Computed values

AgCuScF6 [C2/c, no. 15] by r2SCAN -> elastic constant (C11) 78.5 GPa, elastic constant (C12) 49.0 GPa, elastic constant (C13) 29.8 GPa, elastic constant (C22) 96.2 GPa, elastic constant (C23) 35.2 GPa, elastic constant (C33) 38.0 GPa
In2Nb3Cl9 [C2/m, no. 12] by r2SCAN -> band centre from the valence band top (filled shells, Cl 3p) -4.49 eV
KLi6WO6 [R-3m, no. 166] by r2SCAN+U -> mean spins with what they induce (W) 1 μB
Y4Rh3Pd [P4/mmm, no. 123] by r2SCAN -> plasma frequency 4.63 eV, rms Fermi velocity 5.72 ×10⁵ m/s, resistivity times mean free path 14.8 ×10⁻¹⁶ Ω m², lowest plasma frequency 4.53 eV, highest plasma frequency 4.83 eV, resistivity times mean free path along best axis 13.3 ×10⁻¹⁶ Ω m²
Cs2La2TeS3 [P3m1] by r2SCAN+rVV10 -> electron mass (in the ab plane) 0.61 m_e, electron mass (along c) 0.69 m_e
La2Zn6In [P-3m1, no. 164] by r2SCAN -> field gradient Vzz (La) -2.67 ×10²¹ V/m², field gradient's asymmetry (La) 0.00, quadrupole coupling size (La) 13.3 MHz, highest NQR line (La) 2.85 MHz, field gradient Vzz (Zn) 2.33 ×10²¹ V/m², field gradient's asymmetry (Zn) 0.71
Ag4Te [I4/m, no. 87] by r2SCAN -> elastic constant (C16) 0.0 GPa
LaAl3 [Cmcm, no. 63] by r2SCAN -> permittivity at 633 nm (ε1) -1.5, permittivity at 633 nm (ε2) 28